{"compound": "YNi2Sb2", "space_group": "P4/nmm", "method": "DFT (r2SCAN)", "states at the Fermi level [per eV per atom]": 0.39}
{"compound": "LaYIrGe2", "space_group": "C2/m", "method": "DFT (r2SCAN)", "colour CIELAB (L*)": 72, "colour CIELAB (a*)": 2, "colour CIELAB (b*)": 2, "colour CIELAB (C*)": 3}